CdSnAsP in I2₁2₁2₁, #24, temperature: 300 | Boltzmann equation in PET-MAD, on a structure that the potential relaxed and DFT didn't | relative coherence contribution to the lattice thermal conductivity at room temperature (BTE, machine-learned potential): 0.54 % | MLIP-BTE ratio of four-phonon to total scattering for heat-conducting modes at room temperature: 18.2 % | cutoff MFP giving half of the total lattice thermal conductivity at room temperature by the BTE with a machine-learned force field: 315.3 nm | phonon thermal conductivity along a at room temperature from the BTE with MLIP force constants: 11.47 W/mK | MLIP-based phonon thermal conductivity in the b direction at room temperature from Boltzmann transport theory: 11.95 W/mK | c-axis phonon thermal conductivity κph at room temperature (Boltzmann transport equation, MLFF): 11.42 W/mK